Computed values

When a Pbcn GeO₂ (100) slab model (α-PbO₂ prototype, 8 cation layers, no substrate) (clean slab, indexed to a 4.3 × 5.3 × 4.8 Å bulk cell) is calculated with r2SCAN on r2SCAN+rVV10 geometries (remark: not checked against measurements), the surface formation energy (mean of both faces) is 1.81 J/m², the energy with the rutile-structured bulk (P42/mnm) taken as zero is 468.3 meV per cation, the excess energy of the underlying bulk polymorph over bulk rutile (P42/mnm) is 108.8 meV per cation and the absolute electrostatic potential energy difference between the vacuum regions on either side of the slab is 0.00 eV.